DFT results

SrCoF5 (C2/c)
functional: PBE+U
formation energy: -3.1 eV per atom